{"formula": "TaH", "sg": "Cccm, no. 66", "case": "(110) slab, terminated by a half-occupied layer of TaH₂ over Ta", "xc": "r²SCAN", "tensile surface stress averaged over directions [N/m]": 2.3}
{"formula": "Hf₅TiN₆", "sg": "C2/m, no. 12", "case": "(001) slab, terminated by a half-occupied layer of Hf over 3 N", "xc": "r²SCAN", "tensile surface stress averaged over directions [N/m]": 1.5}